| crystal | case | theory | remark | result |
|---|---|---|---|---|
| alpha-Al2O3 | Zn on the Al site complexed with an O vacancy, charge -1, atom: Al with 5 O at 1.80 to 2.00 Å, 2.0 Å from the defect | r²SCAN ΔSCF | such values missed their lab check, which had only other elements | E_B(Al 2p) − E_B(Al 2p, perfect crystal) -0.64 eV; Al 2p initial-state CLS vs. defect-free bulk -0.37 eV; final-state relaxation contribution to the Al 2p BE shift from the perfect-lattice value -0.27 eV |
| pseudomorphic Ru on bare TiC(100) | - | rev-vdW-DF2 | the same calculation in r2SCAN+rVV10 missed its lab check on wetting | ΔE per atom for adding monolayer 1 from unstrained bulk metal (< 0 for wetting) 1.16 eV; energy cost per atom of growing monolayer 2 from strain-free bulk metal 0.03 eV; energy cost per atom of growing monolayer 3 from strain-free bulk metal 0.67 eV; change in surface energy on adding the first monolayer, relative to the bulk metal 2.00 J/m^2; average energy per atom to desorb the whole first monolayer as free atoms 6.00 eV |
| Si4O5N2/Si(001) interface | Si vacancy (charge -2; 0.6 Å into the Si from the interface; nearest its centre are Si at 0.7 Å, O at 1.0 Å and O at 1.9 Å) in a stack | PBEsol on HSE06 geometries | atoms' shifts narrowly missed their lab check; one small model of the interface; atoms move off their sites | defect-induced initial-state ΔE_B(Si 2p) for one atom at a distance of 0.7 Å from the defect center 0.41 eV; defect-induced initial-state ΔE_B(O 1s) for one atom at a distance of 1.0 Å from the defect center -0.59 eV; defect-induced initial-state ΔE_B(O 1s) for one atom at a distance of 1.9 Å from the defect center -0.75 eV; defect-induced initial-state ΔE_B(Si 2p) for one atom at a distance of 2.6 Å from the defect center -0.14 eV; defect-induced initial-state ΔE_B(Si 2p) for one atom at a distance of 2.7 Å from the defect center -0.09 eV; defect-induced initial-state ΔE_B(Si 2p) for one atom at a distance of 2.9 Å from the defect center -0.86 eV |
| freestanding HfO2 membrane with (-101) faces and 16 cation layers, derived from the monoclinic P21/c polymorph | without adsorbed species | r²SCAN+rVV10 | not checked against measurements | interlayer spacing between cation layers 1 and 2 (numbered from the surface, averaged over both faces) 1.790 Å; interlayer spacing between cation layers 2 and 3 (numbered from the surface, averaged over both faces) 1.952 Å; interlayer spacing between cation layers 3 and 4 (numbered from the surface, averaged over both faces) 1.986 Å; interlayer spacing between cation layers 4 and 5 (numbered from the surface, averaged over both faces) 1.956 Å; interlayer spacing between cation layers 5 and 6 (numbered from the surface, averaged over both faces) 1.966 Å; interlayer spacing between cation layers 6 and 7 (numbered from the surface, averaged over both faces) 1.969 Å |
| Al-doped tetragonal (P42/nmc) Hf0.5Zr0.5O2 with Al on 6.25% of cation sites and compensating vacancies on 1.56% of O sites | film constrained in plane to the (001) net of the polar phase, biaxially strained by -3%, own lowest-energy orientation, alloy modeled by one Hf15Zr15Al2O63 SQS | r²SCAN+rVV10 | not checked against measurements; the tetragonal cell is distorted, and is tetragonal only on average | computed E_g (counting any defect levels) 4.49 eV |
| the reaction ScBr* → Sc* + Br* on Al/Sc-terminated Al3Sc(111) precovered with 13.8 Al per nm² | 1.16 nm² cell | r²SCAN+rVV10//rev-vdW-DF2 | this method puts whole depositions too far uphill | ΔE of reaction with adsorbates at infinite separation 1.29 eV |
| Sc-doped tetragonal (P42/nmc) Hf0.25Zr0.75O2 with Sc on 6.25% of cation sites and compensating vacancies on 1.56% of O sites | fully relaxed, single Zr23Hf7Sc2O63 SQS | r²SCAN+rVV10 | this method missed its lab check | average clamped static dielectric constant 45.6; minimum principal value of the static relative permittivity tensor at fixed strain 19.2; intermediate principal clamped static permittivity ε^S 57.8; largest principal static dielectric constant at fixed strain 59.9 |
| gas-phase reaction GaH2I → GaH2 + I | - | PBE0-D3(BJ) | - | d(Ga-I) to the leaving ligand in the reactant 2.487 Å; total Wiberg-Mayer bond order to the dissociating ligand 1.17; relaxed force constant of the dissociating bond 162 N/m; QTAIM charge of the leaving ligand in the reactant -0.46 e; electronic dissociation energy to frozen fragments 357 kJ/mol |